DFT results

Compound, Case, Theory, Remark, C_Q (e²qQ/h) of ¹⁷O [MHz], EFG tensor asymmetry
underdense amorphous InGaZnO4 of density 5.53 g/cm³, "O atom (bonded to 2 In, 1 Ga and 1 Zn; 3.89 Å from the defect) at interstitial H (charge -1; as H on metal; nearest metals In at 1.9 Å, In at 2.0 Å, In at 3.6 Å, In at 3.7 Å and In at 3.7 Å)", DFT (r2SCAN), such values missed their lab check; a learned potential made the glass; usually not the lowest form at this charge, -2.26, 0.50